DFT results

Within r2SCAN+rVV10, Na2Sn3O7 [P-1] is found to have a rigidity modulus of 34 GPa and a Young modulus of 89 GPa. Within DFT-r2SCAN, B2 ScCu [Pm-3m] is found to have a net magnetic moment μ of 0.00 μ_B/atom. Ti3W10C13(10-14) [R-3m] was studied in DFT-r2SCAN, where its surface energy γ equals 3.54 J/m2. Fe3Co2Ge3 [P63/mcm] was studied in DFT-r2SCAN (remark: the magnetic order is undecided), where its largest atom-resolved magnetic moment equals 2.48 Bohr magnetons, its magnetic polarization J equals 0.92 T, its absolute value of the spin polarization at EF equals 52 % and its energy change from FM to the most stable non-FM ordering equals 1 meV per magnetic atom. Li4Ti5O12(20-1) [C2/c] was studied in DFT-r2SCAN, where its surface energy γ equals 1.01 J/m2. Within r2SCAN+rVV10, Rb2ZnSe2 [Ibam] is found to have a net magnetic moment μ of 0.00 μ_B/atom. Within DFT-r2SCAN, pseudowollastonite-type BaGeO3 [C2/c] is found to have a net magnetic moment μ of 0.00 μ_B/atom. Within DFT-r2SCAN, Ag3Zn [P-6m2] is found to have a ΔEf of 0.00 eV atom⁻¹.